We ran r2SCAN on double perovskite Sr2ScTaO6 (No. 14) and found that its O2 release energy is 10.67 eV per molecule and its first-stage gravimetric O2 release capacity is 8.0 %. When Ca2 N2 Ni1 (No. 139) is calculated with r²SCAN+rVV10, the largest local moment is 1.09 Bohr magnetons, the net magnetization is 0.00 T and the energy of the lowest non-ferromagnetic order relative to the ferromagnetic state is -63 meV per magnetic atom. We ran r2SCAN on Al2 C3 Ti5 (No. 166) and found that its total magnetic moment per atom is 0.00 μ_B/atom. When Br1 Cu1 S1 (No. 14) is calculated with r²SCAN+D4, the E_f is -0.17 eV per atom. We ran a learned potential, harmonic, on a structure that the potential relaxed and DFT didn't on Bi1 F6 Lu1 (No. 174) and found that its lowest Γ-point optical phonon frequency from a machine-learned potential (negative if imaginary) is 56 cm-1, its ML-potential frequency of the top Gamma-point phonon excluding the LO shift is 474 cm-1, its lowest phonon frequency at cell-doubling wavevectors from a machine-learning potential (negative if imaginary) is 34 cm-1, its largest imaginary phonon frequency from a machine-learning potential (given as negative, 0 if none) is 0 cm-1, its MLIP maximum phonon frequency is 474 cm-1 and its first moment of the normalised phonon DOS from a machine-learned potential is 252 cm-1. When WBeB4 (P-6m2) is calculated with r2SCAN, the E_f is -0.07 eV per atom. We ran HSEsol on Hg2 Se4 Sn1 (No. 82) and found that its calculated band gap is 0.97 eV. As measured, SbSeI (Pnma) has a density of 5.88 g/cm³ (298 K, X-ray). When antimony selenoiodide (No. 62) is calculated with optB86b-vdW, the ρ is 5.72 g/cm^3 and the E_hull (compound itself excluded from the hull) is -38 meV per atom.